With PET-OMat-S (machine-learned potential), we obtain for the Au_Pd defect (next to 3 Ga, 4 Pd, 3 Sc and 1 Zr) in hexagonal ScZrPd4Ga2 (P-6m2, #187) (1 in 16) a substitutional energy of 0.37 eV. With PET-OMat-S (machine-learned potential), we obtain for the (100) surface plane of tetragonal Tl2MnSiSe4 (I-42m, #121) (4.0 Å film) (remark: not the ground state) a surface formation energy of 0.16 J m⁻². Calculations on the (100) surface plane of orthorhombic Ta2Si (Pnma, #62) (6.7 Å film) with PET-OMat-S (machine-learned potential) yield a surface formation energy of 2.90 J m⁻². Calculations on TiCu2Ni3 (Imm2) with r2SCAN yield a ΔE_f of -0.12 eV/atom.